B₂PBi (space group #160) by AM05 => density of states within about 0.2 eV of the Fermi level 0.044 states/eV per atom
Ir₄Sb₃AsTe₄ (space group #8) by HSE06 hybrid DFT (remark: doubtful) => computed band gap 0.39 eV
AlInCu₂Se₂S₂ (space group #1) by PET-MAD-S 1.6 (machine-learned potential) => volume 21.3 Å³ per atom
CuScSe₂ (space group #12) by DFT (PBEsol) => energy of formation -1.13 eV per atom
AlGaCu₂Te₄ (space group #82) by PET-OMAD-S+D3(BJ) (machine-learned potential) => energy of formation -0.16 eV per atom
AgIn2SnBi (space group P3m1) by HISS => lowest optical phonon at the zone centre (negative if imaginary) 51.69 cm⁻¹
GaNb₂C (space group #166) by WC => volume 14.4 Å³ per atom
Cu₅Au₃ (space group #65), +1.2% equibiaxial strain in (001) by DFT-LDA => density of states within about 0.2 eV of the Fermi level 0.280 states/eV per atom
Cd₂PbSeTe₂ (space group #8), uniaxial strain ∥ [010]: +1.5%, transverse dimensions constant by HSE06 hybrid DFT => computed smallest direct gap 2.016 eV
Ni₂HfAs₂ (space group #164) by r2SCAN meta-GGA => lattice constant a 3.935 Å, lattice constant c 5.897 Å, density 9.360 g/cm³, mean distance to the nearest neighbour 2.390 Å
Zr₄SiGe (space group #97) by DFT (PBEsol) => volume 19.1 Å³ per atom
ZrLuN₂ (space group #166) by DFT (PBEsol) => lowest optical phonon at the zone centre (negative if imaginary) 144.2 cm⁻¹, resistivity from phonons at 300 K (in the basal plane) 12.21 μΩ cm, resistivity from phonons at 300 K (along c) 11.75 μΩ cm, electron-phonon coupling constant λ 0.436, electrons' mean free path at 300 K 9.416 nm